Computed values

Compound & Symmetry & System & Theory & Remark & Result \\
\hline
amorphous 1:2:1 indium-gallium-zinc oxide & - & O atom (bonded to 1 In, 1 Ga and 2 Zn at 1.96 to 2.11 Å), pristine structure from quench run 8 & r2SCAN with semicore states & such values missed their lab check; a learned potential made the glass & C_Q (e²qQ/h) of ¹⁷O -1.09 MHz \\
bare Mo(110) & - & band of the antisymmetric C-H stretch of CH3 bonded to three Mo (the lower in wavenumber of 2 such; one mode per cell) at the reacting site before the step Me* + H* → CH4 (earlier: CH4 dissociates at a bond to H), 1.1 nm² cell & DFT (PBEsol) & such values missed their lab check in r2SCAN+rVV10 & harmonic wavenumber 2669 cm^-1 \\
cubic (zinc blende) Al0.75Sc0.25N with 2.08% cation substitution by Be and 2.08% anion substitution by O & - & no applied stress, one SQS realization with cell contents Al35Sc12BeN47O & r2SCAN meta-GGA & not checked against measurements & ΔE vs. wurtzite (B4) 99.8 meV per formula unit \\
alpha-Al2O3 & R-3c & Y on Al's site next to interstitial O, charge +2, spin 1, about C1 symmetry, nucleus: O with 4 Al at 1.87 to 1.99 Å, 2.48 Å from the atom with the most spin & HSE06 hybrid DFT & - & a_iso(¹⁷O) -4.67 MHz; ¹⁷O dipolar hyperfine coupling T (A∥ = a_iso + 2T) -5.61 MHz; ¹⁷O quadrupole coupling constant 1.66 MHz; asymmetry of the EFG tensor 0.70; local spin population from Voronoi analysis 0.061 electrons; net s-electron spin within the atom's projector augmented-wave sphere 0.002 electrons \\
solid Fe(C5H4F)2 (C5H4F has SMILES Fc1cc[cH-]c1) & - & molecular crystal, space group P21/c, 4 formula units per primitive cell & rev-vdW-DF2 & this method missed its lab check on differences between like compounds; this functional's sublimation energies depend on the pseudopotentials & sublimation energy excluding zero-point and thermal contributions 89.9 kJ mol⁻¹; heat of sublimation at 298 K 84.0 kJ mol⁻¹; intermolecular cohesive energy (molecules fixed in their crystal conformation) 93.6 kJ mol⁻¹; energy change on relaxing an isolated molecule from its crystal geometry -3.7 kJ mol⁻¹ \\
La/H co-substituted polar orthorhombic Hf0.5Zr0.5O2, La at 6.25% of the cation sublattice and H at 3.12% of the anion sublattice & - & cell relaxed to zero stress, single Hf15Zr15La2O62H2 SQS, all units switched together via the tetragonal structure & DFT-LDA & not checked against measurements & switching barrier E_b 62.0 meV per formula unit; energy of the switched state relative to the initial state, with the dopant sites unchanged 37.4 meV per formula unit; P_s along c (ΔP/2) 50.3 μC cm⁻² \\
β-Si3N4(0001) with surface densities of 6.0 nm⁻² for NH2 and 6.0 nm⁻² for NH & - & band of the bend of NH bonded to two Si (mixed with the antisymmetric Si-N stretch of NH bonded to two Si; the higher in wavenumber of 2 such; one mode per cell) at the reacting site before the step N-H* + N-HfCl3* → (N)2HfCl2* + HCl (earlier: HfCl4 binds at N-H and loses Cl as HCl), A_cell = 1.5 nm² & rev-vdW-DF2 & not checked against measurements & infrared intensity per cell for polarization perpendicular to the surface 5.7 km/mol \\
monoclinic hafnium(IV) oxide & - & pair made of a carbon atom occupying an oxygen lattice site and a lanthanum atom occupying a hafnium lattice site, lowest formation energy configuration for each q & DD-r2SCAN & not checked against measurements & acceptor ionization energy (−/0) 3.74 eV; pressure dependence of the (0/-1) level above E_V, d(E_T − E_V)/dP -4 meV/GPa; rate of change with pressure of E_C − E_T for the (0/-1) level 11 meV/GPa \\
(001) slab in vacuum with 6 cation layers cleaved from bulk α-PbO2-type TiO2 (space group Pbcn) & - & Miller indices referred to a 4.5 × 5.5 × 4.9 Å cell, 2×1 surface cell, 5 H2O adsorbed per 50 Å² cell on each surface & one-shot HSE06 on r2SCAN+rVV10 orbitals and geometries & not checked against measurements; some molecules are loosely bound and turn easily; sensitive to the arrangement of H; one-shot gaps come out too wide in this compound; the k-mesh can miss a band edge & electron affinity (EA) based on the bulk conduction band edge, averaged over the top and bottom surfaces 2.75 eV \\
Br2-driven aqueous oxidation of Si-H in the Si(OSiH3)3-H model cluster of native silicon oxide & - & etchant conc. 1 M, single-step oxidation, 3 added explicit H₂O & ωB97M-V/C-PCM//B3LYP-D4 & this method missed its lab check; the change with temperature is unreliable & log10 k (Eyring, per bond, k in s⁻¹, 80 °C, 1 M etchant) 1.3 \\
amorphous Ga-Zn mixed oxide with a molar Ga-to-Zn ratio of 2:1 & - & O atom (bonded to 2 Ga and 1 Zn; 3.48 Å from the defect) at an O vacancy (charge 0; the missing O was bonded to 2 Ga and 2 Zn; nearest metals Zn at 1.6 Å, Zn at 1.6 Å, Ga at 1.9 Å, Ga at 2.5 Å and Ga at 3.5 Å) & r2SCAN meta-GGA & such values missed their lab check; a learned potential made the glass & C_Q (e²qQ/h) of ¹⁷O 5.13 MHz; asymmetry η_Q of the quadrupole coupling tensor 0.13 \\
reaction Al(CH3)2Cl* → Al(CH3)Cl* + CH3* on Al-terminated θ-CuAl2(001) precovered with 1.1 iPr-amd per nm² & - & 1.83 nm² cell, iPr-amd: N,N'-diisopropylacetamidinate & harmonic transition-state theory on r2SCAN+rVV10//rev-vdW-DF2 & the same calculation in rev-vdW-DF2 missed its lab check on clean surfaces' barriers; may be too fast, as any rise to the separated fragments isn't counted & log10 k_f(200 °C) in s⁻¹ 6.7; log10 k_f(300 °C) in s⁻¹ 7.5; log10 k_f(400 °C) in s⁻¹ 8.0; log10 of the probability of reaction per impinging gas molecule at 300 °C, provided the layer does not block it 0.0 \\
B at the coincidence interface of Cu(111) with Ta-terminated trigonal Ta2N(0001) & - & one solute atom per 0.72 nm², matched at 13:9 surface cells, rotated by 13.9°, Ta2N strained by -1.2% and -1.2% & RPBE & not checked against measurements; an idealized interface, with no sites tried inside the Ta2N & segregation energy at the most stable site, relative to an interstitial site in bulk Cu (negative = favorable segregation) -1.12 eV \\
amorphous 10:1:1 indium-gallium-zinc oxide & - & In atom (neighbours O at 2.12, 2.13, 2.19, 2.28 and 2.35 Å; H at 1.90 Å; nearest metal In at 3.30 Å; 1.9 Å from the defect) at an O vacancy with one H 2.1 Å away (charge -1; as H on metal; the missing O was bonded to 3 In and 1 Zn; the metals nearest to the vacant site are In at 1.6 Å, In at 1.8 Å, Zn at 2.4 Å, In at 2.8 Å and In at 3.5 Å) & r2SCAN meta-GGA & not checked against measurements; a learned potential made the glass; it may ionize in a larger cell; metals trap two of the electrons, and in HSE06 such forms are almost never as stable as charge +1; without the cell's charged background, about 0.2 eV higher per unit of positive charge; with the core hole its sign may differ & ΔE_B(In 1s, initial state) with respect to the pristine-film In average -0.17 eV; initial-state In 1s core-level binding energy shift relative to the same atom in the defect-free structure -0.09 eV \\
β-gallium sesquioxide & C2/m & pair made of a magnesium atom occupying a gallium lattice site and a magnesium atom occupying a gallium lattice site, charge 0, spin 1, on the Ga site with 4 O at a mean 1.84 Å and the Ga site with 6 O at a mean 2.00 Å, about C1 symmetry, nucleus: O with 1 Ga at 1.88 Å and 2 Mg at 1.97 to 2.08 Å, with the most spin & DD-PBE0 on HSE06 geometries & - & a_iso(¹⁷O) -28.8 MHz; ¹⁷O dipolar hyperfine coupling T (A∥ = a_iso + 2T) -61.4 MHz; ¹⁷O quadrupole coupling constant -12.8 MHz; local spin population from Voronoi analysis 0.804 electrons \\
amorphous 1:3:6 indium-gallium-zinc oxide & - & O atom (bonded to 2 Ga and 2 Zn; 2.86 Å from the defect) at interstitial H (charge -1; as a hydroxyl; nearest metals Zn at 2.3 Å, Zn at 2.5 Å, Ga at 2.6 Å, Ga at 2.6 Å and Zn at 2.7 Å) & r2SCAN meta-GGA & such values missed their lab check; a learned potential made the glass; it may ionize in a larger cell; metals trap two of the electrons, and in HSE06 such forms are almost never as stable as charge +1 & C_Q (e²qQ/h) of ¹⁷O -3.25 MHz; asymmetry η_Q of the quadrupole coupling tensor 0.15 \\